First-principles data

crystal & system & functional & remark & density of atomic contacts across the interface between film-side Zr and electrode-side Ni [per nm²] & shortest contact distance between film Zr and electrode Ni atoms [Å] & ⟨d⟩ of Zr(film)–Ni(electrode) contacts [Å] \\
\hline
a shorted capacitor of polar (Pca21) Hf0.5Zr0.5O2 (001) between Ni(001) electrodes & 8 cation planes thick, ordered alloy, fcc Ni strained to fit the film, abrupt single-domain model, polarization counted from cubic fluorite, at the interface that the polarization points away from & r²SCAN+rVV10 & not checked against measurements & 13.3 & 2.87 & 3.28 \\